Calculated properties

formula, symmetry, case, theory, result
ScAlO3, R3c, "(11-20) surface, 10.1 Å film", PBEsol, ionisation energy 6.7 eV
GaAlS₃, "R3c, No. 161", -, PBE, E_f -0.8 eV/atom
SnCu, -, "(10-10) film, about 7 Å thick, with Bi for the outermost Sn", PBEsol, average nearest-neighbour interatomic distance 2.547 Å; geometric thickness (center to center of the outermost atoms) 6.081 Å; nearest-neighbor distance between a substituted site and the rest of the film 2.740 Å
MnFe₂, "Fmmm, No. 69", "(001)-oriented surface, slab thickness = 12.1 Å", PBE, theoretical band gap Eg 0.0 eV
FeAs₂, "Pnnm, No. 58", "neutral V_Fe defect, 24-atom supercell", PBE, average displacement of first-nearest-neighbor atoms away from the defect site -0.039 Å; largest host-atom relaxation distance 0.105 Å
Si₂CGe, "P3m1, No. 156", "neutral V_Ge defect (site 1 of 2), 32-atom supercell", PBE, "near-Fermi-level density of states (DOS, window half-width ≈ 0.4 eV) 0.151 states/eV per atom"
NaLaBiI, "P4/mmm, No. 123", "neutral V_Bi defect, 32-atom supercell", PBE, average displacement of first-nearest-neighbor atoms away from the defect site 0.006 Å; largest host-atom relaxation distance 0.100 Å
GeSi₅N₈, "I4̄, No. 82", "neutral Ge_Si defect (site 1 of 2), 28-atom cell, chemical potentials of the pure elements", PET-OMat-S (machine-learned potential), defect formation energy 2.5 eV